Calculated properties

Within DFT (r2SCAN), NiAu2 [I4/mmm] is found to have a lattice parameter a of 2.878 Å and a c lattice constant of 10.96 Å.
Within r2SCAN+rVV10, TaCo2Te3 [P2_1/m] is found to have a lattice parameter a of 7.585 Å, a b-axis length of 3.744 Å, a c lattice constant of 10.26 Å, a theoretical density of 8.209 g/cm^3, a mean distance to the closest neighbouring atom of 2.562 Å and a cell angle beta (conventional cell) of 108.8 deg.